Calculated properties

Ruddlesden–Popper Sr₄Cr₃O₁₀, under biaxial strain of +1.6% in the (001) plane / r2SCAN (remark: not the ground state) / density of states within about 0.4 eV of the Fermi energy: 0.424 states/eV per atom / degree of spin polarisation around E_F: 99.87 % / maximum atom-resolved spin moment: 2.095 μB / strain-induced change in total energy: 0.452 meV/atom / mean in-plane stress σ_∥ (positive = tensile): 2.996 GPa
Mn3Ni (P-4m2), on the lattice of Mn3Rh / PBEsol / density of states within about 0.4 eV of the Fermi energy: 1.194 states/eV per atom / maximum atom-resolved spin moment: 2.383 μB